{"formula": "Si₃₀C₁₀O₅₅H₃₀ model of organosilicate glass (SiCOH) with a methyl-to-silicon ratio of 1:3", "case": "reaction Si-CH3 + NH3 → Si-NH2 + CH4 of one molecule with one Si-CH3 bond, at one 1.83 Å bond picked for a low product, with the attacked Si bonded to 3 O and 1 C, and the leaving C to 3 H and 1 Si at angles of 109°, 112° and 113° to the bond", "xc": "PBE0-D3(BJ) on r2SCAN+rVV10 geometries", "remark": "the same calculation in r2SCAN+rVV10 missed its lab check on reaction energies; the glass is a bond-switching model", "reaction energy (from the free gas and the empty glass, with the by-product removed to the gas, negative if favourable) [eV]": -0.79}